crystal, symmetry, system, theory, remark, result
Co3Si, No. 194, "As_Co, sublattice concentration 1/18", SG4, -, D(E) averaged from about 0.4 eV below to about 0.4 eV above EF 1.242 states/eV per atom
MgPbSnSe3(11-20) slab, No. 156, 6.2 Å thick layer, r2SCAN, -, ionization potential (IP) 4.67 eV
YPdZnGe2, No. 119, "Cu_Pd, sublattice concentration 1/5", BEEF-vdW, doubtful: it includes the strain energy of another functional's geometry, substitutional energy 0.98 eV
LaAu10Ag2, P-1, "Mg substituting for Ag, 1 in 4", HISS, -, D(E) averaged from about 0.4 eV below to about 0.4 eV above EF 0.252 states/eV per atom
TaNbMoRh, No. 216, "Ag_Rh, sublattice concentration 1/8", r2SCAN, -, a-axis length 6.396 angstrom; ⟨d⟩ from the doped site to its 8 NNs 2.804 angstrom; change in cell volume per atom 0.676 %
ordered Hf0.5Ti0.5Cr3C2N2, No. 2, -, PBEsol, doubtful: it relaxed to a cell whose proportions differ from the given one's by over 8%, D(E) averaged from about 0.4 eV below to about 0.4 eV above EF 0.494 states/eV per atom; HfCr3C2N2–TiCr3C2N2 mixing energy (C2/m endmembers as reference) 6.281 meV atom⁻¹
K2LaO6I, No. 225, -, PBEsol, -, bulk modulus K 113 GPa
Sc4Ni8Pt8ZnAu3, No. 42, -, PET-OMat-S (machine-learned potential), -, polycrystalline transverse sound velocity 2.252 km s⁻¹; Debye temperature from elastic constants 303.3 K